DFT results

formula; space group; case; method; remark; result; measured
MnRuCo2Pt2Ni2; P4/mmm; -3.6% biaxial strain in the (001) plane; r2SCAN; -; "density of states within about 0.4 eV of the Fermi energy 0.747 states/eV per atom; DOS spin polarization near EF -12.59 %; highest spin moment of any atom 3.658 μ_B; strain energy Es 29.55 meV/atom; mean biaxial stress (tension positive) -11.03 GPa"; -
Hf2WMoN4; C2/m; +2.4% uniaxial strain along [010]; PBEsol; -; calculated energy gap 0.0 eV; -
CsCo2NbO6; Pmn21; -; PBE+U; -; highest spin moment of any atom 2.860 μ_B; -
rutile hafnium oxide; P42/mnm; -; PBEsol; -; orientationally averaged effective hole mass (harmonic average) 2.261 m₀; -
NiAgCuAl; F-43m; -; EAM (force field); without LO-TO splitting; top zone-centre optical mode 235 cm-1; -
KCo2SbAs; I4mm; -; PBEsol; -; average volume per atom 21 Å^3/atom; -
NaLaRu2O6; Imm2; -; PBEsol; -; "density of states within about 0.2 eV of the Fermi energy 0.720 states/eV per atom; DOS spin polarization near EF -7.49 %; highest spin moment of any atom 0.845 μ_B"; -
MgCdZn2Si2O8; C2; -1% biaxial strain in the (010) plane; WC; -; CBM effective mass 0.34 m₀; -
Sn2MgS3; P4/nmm; -; rev-vdW-DF2; -; E_form -0.7 eV/atom; -
IrMoO5; Amm2; -; PBE; -; density of states within about 0.2 eV of the Fermi energy 0.260 states/eV per atom; -
GaInAsN; R3m; -; PBE; doubtful; average Fermi velocity 3.693 10⁵ m/s; -
Sb2SSeI2; Pmn21; -2% biaxial strain in the (001) plane; PBE+D3(BJ); -; average volume per atom 29 Å^3/atom; -
vanadium monoselenide; P63/mmc; -; PBE; not the ground state; ρ × λ parallel to the c axis 8.144 10⁻¹⁶ Ω m²; -
Zr2InN MAX phase; -; -; TPSS; -; density of states within about 0.2 eV of the Fermi energy 0.404 states/eV per atom; -
YSc2N3; Immm; +1% uniaxial strain along [100]; PBEsol; -; "unit-cell parameter a 3.279 Å; b lattice parameter 4.616 Å; c 9.749 Å; density ρ 4.971 g/cm³; average nearest-neighbor distance 2.259 Å; minimum distance from Sc to its nearest neighbors 2.235 Å"; -
GeSi6C; Pm; +2.4% uniaxial strain along [010]; PBEsol; -; "unit-cell parameter a 6.038 Å; b lattice parameter 3.711 Å; c 6.336 Å; density ρ 2.962 g/cm³; average nearest-neighbor distance 2.153 Å; minimum distance from C to its nearest neighbors 1.931 Å"; -
O1-nickel dioxide; P-3m1; -; PBE+D3(BJ); -; min. optical phonon freq. at Γ (imag. as negative) 480.6 cm-1; -
WMoS3Se; P3m1; +1% biaxial strain in the (0001) plane; PBE+D3(BJ); -; "unit-cell parameter a 3.213 Å; c 12.24 Å; density ρ 6.903 g/cm³; average nearest-neighbor distance 2.432 Å; minimum distance from S to its nearest neighbors 2.405 Å; longest S–X distance (X = first-shell neighbor) 2.421 Å"; -
low quartz (silica); -; +2% biaxial strain in the (0001) plane; PBEsol; -; lattice strain perpendicular to the (0001) planes -0.254 %; -
rock-salt potassium chloride; -; -; PBEsol; -; orientationally averaged effective hole mass (harmonic average) 1.589 m₀; -
WMo3Te8; Pmm2; +2% biaxial strain in the (010) plane, other dimensions held; rVV10; doubtful; strain energy Es 9.219 meV/atom; -
cubic zinc telluride; -; -3% biaxial strain in the (110) plane, other dimensions held; PBE; doubtful; average ε∞ 8.876; unstrained ZnTe (F-43m): electronic permittivity = 7.3 (optical dielectric constant)
CoPtAl2; Fm-3m; on the lattice of CoNiAl2; PBE; -; bulk elastic modulus 280 GPa; -
BaTaO3; Pm-3m; -; PBE; -; average volume per atom 14 Å^3/atom; -
Sb2Se2Te; -; two-dimensional crystal; r2SCAN; doubtful; IP 5.7 eV; -
magnesium germanium arsenide; I-42d; -; MS2; -; CBM effective mass 0.11 m₀; -
InGa2AlO6; R3; +0.5% biaxial strain in the (0001) plane; PBE; -; average volume per atom 10 Å^3/atom; -
germanium carbide; P63/mmc; at 2 GPa; PBE0; -; calculated minimum direct band gap 1.537 eV; -
InSn2N; P63/mmc; -; PBE; -; "unit-cell parameter a 3.332 Å; c 17.88 Å; density ρ 7.074 g/cm³; average nearest-neighbor distance 2.660 Å"; -
LiV2O4; P21/m; -; PBE; -; minimum pair distance r_min around V sites 1.941 Å; -
gallium oxide; R3m; -; GW (G₀W₀@PBE); -; calculated minimum direct band gap 3.539 eV; Ga2O3 (β, C2/m): smallest direct gap = 4.9 eV (ARPES)
Mg2PtAg; P4/mmm; +5.4% shear strain between [100] and [001]; WC; -; "density of states within about 0.2 eV of the Fermi energy 0.331 states/eV per atom; average Fermi velocity 7.892 10⁵ m/s"; -